Calculations on spinel AlV2O4 (space group Fd-3m) (started as Imma) with LDA (remark: not the ground state) yield a net spin moment of 0.00 Bohr magnetons per atom.

With GGA-PBEsol, we obtain for InGaAl2Sb4 (space group Cm) (-0.5% uniaxial strain along [001]) a maximum first-shell In–neighbour separation r_max of 2.810 Å and a mean transverse strain ε_trans of 0.133 %.